r²SCAN+rVV10 run on copper(II) oxide [No. 194] (remark: doubtful) finished: electronic density of states near the Fermi level (within about 0.4 eV) = 0.850 states/eV per atom
LDA run on ZnSn5Se6 [No. 35] finished: electronic density of states near the Fermi level (within about 0.4 eV) = 0.212 states/eV per atom
PBEsol run on 312 MAX phase Ti3C2Ge, biaxially strained by +0.75% in the (0001) plane finished: electronic density of states near the Fermi level (within about 0.4 eV) = 0.306 states/eV per atom, strain energy = 1.724 meV/atom, mean in-plane stress σ_∥ (positive = tensile) = 3.087 GPa
PBE run on Nb3MoSe8 [No. 25], biaxially strained by +3% in the (010) plane (remark: doubtful: the k-mesh, or the interpolation on it, may be too coarse) finished: electronic density of states near the Fermi level (within about 0.4 eV) = 0.626 states/eV per atom